Simulation summary

| Compound | Method | Remark | Rate per path of descending the step by a hop (25 °C) [s⁻¹] | Rate per path of descending the step by a hop (100 °C) [s⁻¹] | Rate per path of descending the step by a hop (250 °C) [s⁻¹] | Rate per path of descending the step by a hop (400 °C) [s⁻¹] |
|---|---|---|---|---|---|---|
| W/Ir(111) (single adatom, B step, triangular microfacet) | transition-state theory on r2SCAN+rVV10 | this method missed its lab check on barriers; the search for paths was incomplete; the adatom is metastable, as it's lower once it enters or rearranges the surface; a saddle lies slightly off the traced path | 2100 | 140000 | 1.7e+07 | 2.3e+08 |
| single Ti atom adsorbed at an A-type, square-microfaceted step of Pd(111) | transition-state theory on RPBE with PBEsol's prefactor | the same calculation in r2SCAN+rVV10 missed its lab check on barriers; the adatom is metastable, as it's lower once it enters or rearranges the surface; the program warned about an electronic state; the slab's magnetism may be an artefact | 8.3e-08 | 0.00073 | 23 | 7100 |
| single In adatom at a close-packed step of Pt(100) | transition-state theory on PBEsol with r2SCAN+rVV10's prefactor | the same calculation in r2SCAN+rVV10 missed its lab check on barriers | 3.5 | 910 | 510000 | 1.7e+07 |